First-principles data

LDA gives monoclinic Hf2ZrSSe5 (No. 8) (remark: doubtful) a mean electron mass of 0.47 m_e.